DFT results

At the HSE level, the Ge-F pair (Ge(La)–F(O)) in hexagonal lanthanum oxide (P3̄m1, #164) (charge -1, spin 1/2, on the O site with 4 La at a mean 2.39 Å, about C1 symmetry, nucleus: La with 7 O at 2.34 to 3.10 Å, 3.72 Å from the atom with the most spin) (remark: this charge is never the stable one) shows a net spin on the atom (in its Voronoi cell) of 0.032 electrons, a net p spin on the atom (in its PAW sphere) of 0.001 electrons, a net d spin on the atom (in its PAW sphere) of 0.007 electrons and a net f spin on the atom (in its PAW sphere) of 0.003 electrons.
According to r2SCAN on HSE06 geometries, the Si-Sc pair (Si(Hf)–Sc(Hf)) in orthorhombic hafnium oxide (Pca2₁, #29) (charge 0, spin 1/2, about C1 symmetry, nucleus: Hf with 7 O at 2.03 to 2.29 Å, 4.77 Å from the atom with the most spin) (remark: a lower, rearranged state exists; the electron may be partly the host's own) has a net spin on the atom (in its Voronoi cell) of 0.000 electrons.
According to r2SCAN on HSE06 geometries, an Ag dopant on a Si site in 3C-silicon carbide (F4̄3m, #216) (3C polytype, charge -1, spin 1, about C3v symmetry, nucleus: C with 3 Si at 1.82 to 1.84 Å and 1 Ag at 2.15 Å, with the most spin, mean of 3 alike) has a net spin on the atom (in its Voronoi cell) of 0.365 electrons.
At the PBEsol on HSE06 geometries level, the O-Ta pair (Oᵢ–Ta(Hf)) in HZO (Pc, #7) (polar orthorhombic phase, Hf and Zr in alternate (001) planes, charge -2, spin 1/2, about C1 symmetry, nucleus: Zr with 7 O at 2.03 to 2.30 Å, 3.42 Å from the atom with the most spin) shows a net spin on the atom (in its Voronoi cell) of 0.020 electrons.
According to HSE, the Mg-C pair (Mg(Al)–C(O)) in sapphire (alumina) (charge 0, spin 1/2, about C1 symmetry, nucleus: Al with 6 O at 1.83 to 1.98 Å, 2.88 Å from the atom with the most spin) has a net spin on the atom (in its Voronoi cell) of 0.006 electrons, a net s spin on the atom (in its PAW sphere) of 0.002 electrons, a net p spin on the atom (in its PAW sphere) of 0.003 electrons and a net d spin on the atom (in its PAW sphere) of 0.001 electrons.
At the DD-PBE0 on HSE06 geometries level, the Si-Bi pair (Siᵢ–Bi(Si)) in silicon-I (charge 0, spin 1/2, about Cs symmetry, nucleus: Si with 4 Si at 2.33 to 2.37 Å, 5.27 Å from the atom with the most spin, mean of 2 alike) shows a net spin on the atom (in its Voronoi cell) of 0.014 electrons.
At the r2SCAN on HSE06 geometries level, the H-La pair (Hᵢ–La(Zr)) in monoclinic zirconia (charge +1, spin 1/2, about C1 symmetry, nucleus: La with 7 O at 2.29 to 2.45 Å and 1 H at 2.86 Å, part of the defect, 2.35 Å from the atom with the most spin) (remark: a lower, rearranged state exists) shows a net spin on the atom (in its Voronoi cell) of 0.026 electrons.